PBEsol+DMFT gives a (110)-oriented tetragonal TiAgZnIn surface (space group No. 99) (4.2 Å film) a largest screened d-shell local moment in the paramagnetic phase of 0.744 μ_B, a maximum equal-time d-shell moment of 1.834 μ_B and a QP mass enhancement of 1.675.

hybrid DFT (HSE06) predicts that Si substituting for Ga (6-fold site) in SrNiGa3 (space group I4mm) (16.7% Si) has an electronic density of states near the Fermi level (within about 0.4 eV) of 0.362 states/eV per atom.

MACE-MPA-0+D3(BJ) (machine-learned potential) predicts that the Nb_Ga defect in 2H β-gallium monoselenide (1 in 16) has a substitution energy of 1.77 eV.

hybrid DFT (HSE06) predicts that a (110)-oriented monoclinic RhPt₂Pd₈ surface (space group No. 12) (11.2 Å film) has an electronic density of states near the Fermi level (within about 0.2 eV) of 1.064 states/eV per atom.

DFT (r2SCAN) gives orthorhombic CsCuSe (space group No. 63) a calculated largest energy gap near the Fermi level of 1.819 eV and a calculated HOMO-LUMO energy gap ΔEHL of 1.819 eV.

hybrid DFT (HSE06) gives Cl substituting for Te (site 2 of 5) in Pb8Sn2Se5Te5 (space group P1) (1 in 10) a calculated largest energy gap near the Fermi level of 0.412 eV and a calculated HOMO-LUMO energy gap ΔEHL of 0.000 eV.

DFT (PBEsol) gives the C_N defect in rhombohedral Fe₃PtN (space group No. 166) (1 in 7) an electronic density of states near the Fermi level (within about 0.4 eV) of 0.922 states/eV per atom, a spin polarization near EF of -45.14 %, a cell spin magnetic moment of 54.62 μ_B and a largest atomic spin magnetic moment of 2.350 μ_B.

Stillinger-Weber (force field) gives monoclinic Cd₅HgS₃Te₂Se (space group No. 8) a bulk modulus B0 of 53 GPa.

DFT (r2SCAN) gives the (100) surface of Al2O3 (space group Cmc21) (14.6 Å film) a surface energy of 1.99 J m-2. Measurements on Al2O3 (phase not stated) find a mean surface energy of 0.9 J/m².

hybrid DFT (HSE06) predicts that the Mn_Fe defect in rhombohedral LiFeO₃ (space group No. 148) (1 in 8) has a calculated largest energy gap near the Fermi level of 1.715 eV, a calculated HOMO-LUMO energy gap ΔEHL of 0.674 eV, a cell spin magnetic moment of 1 μ_B and a largest atomic spin magnetic moment of 2.767 μ_B.

HISS gives the (10-10) surface of Pt2Pd7 (space group P-62m) (19.7 Å film) (remark: doubtful: it includes the strain energy of another functional's geometry) a surface energy of 1.39 J m-2.

hybrid DFT (HSE06) predicts that a (101̄0)-oriented trigonal Zn₆S₅Se surface (space group No. 157) (11.4 Å film) has an EA of 3.21 eV.

DFT (r2SCAN) gives CaCuAl (space group I4/mmm) (remark: doubtful: it includes the strain energy of another functional's geometry) a formation enthalpy of -0.27 eV atom⁻¹.

DFT (PBEsol) gives the (101) surface of SrGa6 (space group P4/nbm) (11.9 Å film) (remark: doubtful: the cells may differ in a second way, such as a distortion that only some of them made, so their differences needn't come from the stated change) an electron work function of 3.60 eV.

hybrid DFT (HSE06) gives the (101) surface of Ti3FeRh2 (space group P4/mmm) (5.6 Å film) (remark: doubtful: it includes the strain energy of another functional's geometry) a surface energy of 2.51 J m-2.

vdW-DF predicts that the (100) surface of TiTa8 (space group I4/mmm) (9.8 Å film) (remark: doubtful: it includes the strain energy of another functional's geometry) has a surface energy of 2.51 J m-2.